Calculated properties

At the SCAN+rVV10 level, AsCa2CdSb (No. 36) shows a calculated bandgap of 0.96 eV.